{"formula": "6H-SiC", "xc": "GFN1-xTB (tight binding)", "E − E(P3m1) [meV atom⁻¹]": 2.01}